DFT results

With RPBE//r2SCAN+rVV10, we obtain for the reaction Hf(HCOO)2* + Cl* + HCOOH(g) → Hf(HCOO)3* + HCl(g) at a top Hf atom (originally bonded to 4 O and 3 Cl) on chlorinated monoclinic HfO2(-111), with 9.2 Cl per nm² (1.31 nm² cell) (remark: not checked against measurements; includes the strain of a crowded layer; may include a rearrangement of the surface) a ligand-uptake reaction energy of 0.13 eV.